Task: estimate the PBEsol result for Mg₂O₈V₃(100) surface (space group C2/m, monoclinic) (d_slab = 9.8 Å).
Answer: magnetic moment 0.23 μB per atom

Task: estimate the r²SCAN result for CoGeLaN(100) surface (space group P4/nmm, tetragonal) (d_slab = 5.7 Å).
Answer: magnetic moment 0.37 μB per atom